First-principles data

Q: What does r²SCAN give for orthorhombic Sc4SbS2 (Cmcm)?
A: The modulus of elasticity in shear is 48 GPa and the modulus of elasticity is 122 GPa.

Task: estimate the r²SCAN result for tetragonal Zr2CuSb3 (P-4m2).
Answer: modulus of elasticity in shear 48 GPa and modulus of elasticity 123 GPa

Q: What does r²SCAN+rVV10 give for trigonal Y3P2Te (P-3m1)?
A: The modulus of elasticity in shear is 56 GPa and the modulus of elasticity is 138 GPa.

Task: estimate the r²SCAN+rVV10 result for orthorhombic Zn4Sb2Te3 (P222_1).
Answer: modulus of elasticity in shear 23 GPa and modulus of elasticity 59 GPa

Q: What does r²SCAN+U give for trigonal LaCrTeO6 (P-31c)?
A: The modulus of elasticity in shear is 60 GPa and the modulus of elasticity is 158 GPa.

Q: What does r²SCAN+rVV10 give for TlBi3 (R-3m)?
A: The modulus of elasticity in shear is 11 GPa and the modulus of elasticity is 31 GPa.

Task: estimate the r²SCAN result for monoclinic Na2Mg3Te4 (Pm).
Answer: modulus of elasticity in shear 10 GPa and modulus of elasticity 27 GPa

Task: estimate the r²SCAN result for rhombohedral NbIr2B2 (R3m).
Answer: modulus of elasticity in shear 105 GPa and modulus of elasticity 277 GPa

Task: estimate the r²SCAN result for rhombohedral TiTa3C2N2 (R-3m).
Answer: modulus of elasticity in shear 201 GPa and modulus of elasticity 499 GPa

Task: estimate the r²SCAN+rVV10 result for HgIn2Se4 (Fd-3m).
Answer: modulus of elasticity in shear 17 GPa and modulus of elasticity 46 GPa

Task: estimate the r²SCAN result for trigonal LiSc2O3 (P-3m1).
Answer: modulus of elasticity in shear 77 GPa and modulus of elasticity 193 GPa

Q: What does r²SCAN+U give for tetragonal NaCuO (I4/mmm)?
A: The modulus of elasticity in shear is 24 GPa and the modulus of elasticity is 62 GPa.

Q: What does r²SCAN give for orthorhombic Hf2TiN (Immm)?
A: The modulus of elasticity in shear is 90 GPa and the modulus of elasticity is 229 GPa.

Task: estimate the r²SCAN+rVV10 result for tetragonal zinc cyanamide (I-4m2).
Answer: modulus of elasticity in shear 17 GPa and modulus of elasticity 48 GPa

Q: What does r²SCAN give for hexagonal Sc2AlC (P6_3/mmc)?
A: The modulus of elasticity in shear is 62 GPa and the modulus of elasticity is 151 GPa.

Task: estimate the r²SCAN result for Au2SbAsTe2 (P21/c).
Answer: modulus of elasticity in shear 18 GPa and modulus of elasticity 44 GPa